DFT results

Task: estimate the LAK on r²SCAN geometries result for an O atom (bonded to 1 In and 2 Ga; to 2 In and 2 Ga without the defect; 3.28 Å from the defect) at interstitial H (charge -1; as a hydroxyl; nearest metals Zn at 2.4 Å, Ga at 2.4 Å, Ga at 2.5 Å, In at 2.7 Å and Zn at 2.7 Å) in amorphous InGaZnO4 (cooled at 270 K/ps) (remark: such values missed their lab check; a learned potential made the glass; the structure isn't a minimum in HSE06; it may ionize in a larger cell; metals trap two of the electrons, and in HSE06 such forms are almost never as stable as charge +1).
Answer: quadrupole coupling C_Q of ¹⁷O 3.30 MHz